DFT results

V_Si near the 4H-SiC/SiO₂ interface, SiO₂ on both polar faces (0.7 Å into the 4H-SiC from its (0001) silicon-face interface with SiO₂ (interface 1)) was studied in HSE06 (remark: one site in one model; the defect moves or rebonds away from this site; includes a wider rearrangement of the stack; this method missed its lab check), where its transition level above valence band of 4H-SiC (+2/+1) equals 1.17 eV, its transition level above valence band of 4H-SiC (+1/0) equals 2.22 eV, its transition level above valence band of 4H-SiC (+1/-2) equals 2.27 eV and its transition level above valence band of 4H-SiC (0/-2) equals 2.29 eV.